Computed values

[r2SCAN+rVV10] Hf2MoS5Se5Ti2 (Cm) (remark: doubtful: the cell and its end members may not have kept one structure): mixing energy relative to Hf3Ti2S5Se5 and Mo3Ti2S5Se5 in the Cm structure = 27.29 meV/atom